Simulation summary

PBEsol ΔSCF on r2SCAN+rVV10 geometries predicts that a Br atom (bonded to Si, and to Hf of the surface) of intact adsorbed SiBr4 on amorphous HfO$_{2}$ surface with OH at an areal density of 6.7 nm⁻² (surface concentration Γ = 0.84 nm⁻²) (remark: its lab check passed, but had no case like this; one small patch, and a learned potential made the glass; at best metastable, as a reacted form is lower) has a binding energy E$_{b}$ of the bromine 3d5/2 level with respect to the vacuum level of the surface without adsorbates (calibrated to one measured line) of 73.21 eV. DFT (PBEsol) predicts that the band of the Si-O stretch of OH bonded to Si (mixed with the motion of the slab's own bonds; the higher in wavenumber of 2 such; one mode per cell) at the reacting site after the step O-HfCl3* + iPrOH → O-HfCl2(OiPr)* + HCl (earlier: HfCl4 binds at O-H and loses Cl as HCl) on hydroxylated α-cristobalite SiO$_{2}$(101) (single silanols, 4.9 OH/nm²) (supercell cross-section 1.6 nm²) (remark: not checked against measurements; another conformer than in r2SCAN+rVV10; the product may have lower forms; rough, from few k-points) has a total in-plane IR intensity per cell (both components added) of 110 km/mol. transition-state theory with Eckart tunneling on PBE0-D3(BJ)//ωB97X-D3(BJ) predicts that the gas-phase reaction Cu[MeC(NMe)2] + Cl → Cu(CH$_{3}$NC(CH$_{3}$)NCH$_{2}$) + HCl (Me-amd: N,N'-dimethylacetamidinate) (remark: not checked against measurements; in ωB97M-V at 300 °C it's limited by collisions, so only an upper bound; overstated, as the saddle lies below the reactants; the pair may be trapped as a complex) has a log₁₀ of the second-order rate constant (cm³ molecule⁻¹ s⁻¹) in the infinite-pressure limit at 100 °C of -9.4, a log₁₀ of the second-order rate constant (cm³ molecule⁻¹ s⁻¹) in the infinite-pressure limit at 200 °C of -9.3, a log₁₀ of the second-order rate constant (cm³ molecule⁻¹ s⁻¹) in the infinite-pressure limit at 300 °C of -9.3 and a log₁₀ of the second-order rate constant (cm³ molecule⁻¹ s⁻¹) in the infinite-pressure limit at 400 °C of -9.3. TASK predicts that a Si vacancy near the interface of SiO2 on 4H-SiC(1-100) (3.7 Å into the 4H-SiC from interface 1, at a site bonded to 4 C) (remark: one site in one model; shallow levels aren't counted; the defect moves or rebonds away from this site) has a lowest-formation-energy charge state with the Fermi level at the valence band edge of 4H-SiC of 2 e and a stable charge state for E$_{F}$ at the 4H-SiC conduction band minimum of -3 e. optB88-vdW//rev-vdW-DF2 predicts that the H-transfer step AlH$_{3}$(N(CH$_{3}$)$_{3}$)* → AlH$_{2}$(N(CH$_{3}$)$_{3}$)* + H* on Ru(0001) carrying 11.8 preadsorbed F per nm² (cell cross-section 1.02 nm^2) (remark: the same calculation in rev-vdW-DF2 missed its lab check on clean surfaces' barriers; the saddle has no imaginary mode on a rigid slab; the saddle is mainly another motion than the bond's breaking; the clean surface's value is doubtful) has a ΔE$_{TS}$ relative to the clean surface (gas-phase reference for both) of -0.35 eV. r2SCAN on r2SCAN+rVV10 geometries gives a surface Pd atom (bonded to H and 9 Pd, and to Si of the adsorbate; 0.1 Å above the adsorbate-free surface's top heavy atom; one of 2 alike) beside the adsorbed product of the step SiH4 → SiH3* + H* on bare Pd(111) surface (surface concentration Γ = 0.95 nm⁻²) (remark: the product may have lower forms) a Bader effective charge of palladium in the ground state of -0.15 e and a Bader charge on Pd in the core-hole state, including the charge of the hole of 0.09 e. r2SCAN meta-GGA predicts that an As monovacancy paired with Si at the As position ($\mathrm{V_{As}}$–$\mathrm{Si_{As}}$) in AsGa (charge state 0, C1 symmetry) has an average distance between the defect Si and its 4 neighbouring Ga atoms in a supercell of 64 lattice sites sampled at a single k-point of 2.376 angstrom and a net integrated spin magnetization of 0 Bohr magnetons. harmonic transition-state theory on RPBE//rev-vdW-DF2 predicts that the reaction SiI* → I* + Si* on Si/Ti-terminated Ti5Si3(0001) (remark: the program warned about an electronic state; the saddle is mainly another motion than the bond's breaking) has a log10 k$_{fwd}$ (s⁻¹) at 200 °C of 5.8, a log10 k$_{fwd}$ (s⁻¹) at 300 °C of 6.9, a log10 k$_{fwd}$ (s⁻¹) at 400 °C of 7.7 and a log10 of the reverse rate constant in s⁻¹ at 300 °C, per site at unit coverages of -3.0. transition-state theory on rev-vdW-DF2//r2SCAN+rVV10 gives the reaction CH3* + H* → CH4(g) (recombinative desorption) at facing atoms of two dimer rows (Ge-CH3 and Sn-H) on otherwise H-saturated Ge(001)(2×1) (periodic surface cell, 2.56 nm²) (remark: r2SCAN+rVV10 missed its lab check on barriers) a log10(k/s⁻¹) at 300 °C of -2.1, a log10(k/s⁻¹) at 400 °C of 0.1 and a log10(k/s⁻¹) at 500 °C of 1.8. rev-vdW-DF2 predicts that the reaction Al(CH3CH(CH2)CH3)(hfac)* → Al(hfac)* + CH3CH(CH2)CH3* on Al/Cu-terminated η2-CuAl(001) (axes b < c < a) (hfac: hexafluoroacetylacetonate) (remark: this method missed its lab check) has an energy barrier for the surface reaction from the adsorbed initial state of 1.79 eV. HSE06 at r2SCAN's lattice predicts that a C monovacancy paired with P at the C position ($\mathrm{V_{C}}$–$\mathrm{P_{C}}$) in 4H-CSi [P6$_{3}$mc] (4H polytype, charge +1, Cs symmetry, atom: the defect's P, with 4 Si as neighbours) has a highest single-atom vibrational wavenumber with all other atoms frozen of 467 cm^-1. HSE06 hybrid DFT predicts that an O monovacancy paired with Mg at the Al position ($\mathrm{V_{O}}$–$\mathrm{Mg_{Al}}$) in θ-Al$_{2}$O$_{3}$ [C2/m] (charge 0, spin 1/2, on the O site with 3 Al at a mean 1.83 Å and the Al site with 6 O at a mean 1.93 Å, about C1 symmetry, nucleus: Al with 5 O at 1.85 to 1.91 Å, 3.45 Å from the atom with the most spin) (remark: this charge is never the stable one) has a quadrupole coupling constant C$_{Q}$(²⁷Al) of 8.96 MHz, a quadrupolar asymmetry parameter η$_{Q}$ of 0.23, a net unpaired spin inside the atomic Voronoi polyhedron of 0.118 electrons, a local s-channel spin population (PAW-sphere projection) of 0.005 electrons, a N$_{p}$↑ − N$_{p}$↓ in the atom's PAW sphere of 0.011 electrons and a N$_{d}$↑ − N$_{d}$↓ in the atom's PAW sphere of 0.006 electrons.